First-principles data

crystal; symmetry; case; functional; remark; surface energy per unit area [J m⁻²]
Na₂CdSiO₄; I4̄2m, tetragonal; (001) face; r²SCAN; -; 0.99
CaZnMnN2; P3m1; (01-11) surface; r²SCAN; may be polar; 1.15
CaSmAlTiO₆; Pc, monoclinic; (112̄) face; r²SCAN; -; 1.49
ordered AlAs₀.₅P₀.₅; P4̄m2, tetragonal; (113) face; r²SCAN; -; 1.18